Calculated properties

formula  symmetry  system  theory  remark  vF (Fermi-surface average) [×10⁵ m/s]
filled skutterudite LaOs4P12  No. 204  r²SCAN geometry  GGA-PBEsol  -  2.52
NiPPd  No. 189  r²SCAN geometry  r²SCAN+SOC  -  3.91
B2 LuMg  -  r²SCAN geometry  r²SCAN+SOC  -  5.42
shandite-type Pb2Pd3Se2  -  r²SCAN geometry  r²SCAN+SOC  -  3.36
BaAl2Si2  I4/mmm  r2SCAN structure  GGA-PBEsol  -  6.47
CrB-type SiY  No. 63  after r2SCAN structural relaxation, unit cell with c < a < b  GGA-PBEsol  -  4.76
IrGa2  Cmcm  r2SCAN structure, axes a < c < b  HSE  -  10.1
L21 AlPd2Zr  -  r²SCAN geometry  r²SCAN  the lattice has imaginary phonons at 295 K in one or more functionals  4.86